Calculated properties

AlGa7As8 [F-43m, No. 216], aluminum-site yttrium, atomically ordered alloy | DD-RSH-CAM | single stable charge state of the dopant: 0.00 e
AlGaSb2 [P-4m2, No. 115], antimony-site phosphorus, atomically ordered alloy | DD-RSH-CAM | single stable charge state of the dopant: 0.00 e
Al2SbAs [P-4m2, No. 115], aluminum-site gadolinium, atomically ordered alloy | HSE | single stable charge state of the dopant: 0.00 e
cubic STO [Pm-3m, No. 221], strontium-site barium | HSE (remark: a further charge may be stable) | single stable charge state of the dopant: 0.00 e
trigonal yttrium oxyfluoride, lithium interstitial defect | HSE (remark: the carriers may be the host's own; a lower state may be missing; a further charge may be stable; this method missed its lab check) | single stable charge state of the dopant: 1 e
Ge4SeS3 [P-1, No. 2], germanium-site tin, ordered compound, not a random alloy, Wyckoff site 2i, 3 × S at d_avg = 2.44 Å | r2SCAN+rVV10 with HSE06 band edges | single stable charge state of the dopant: 0.00 e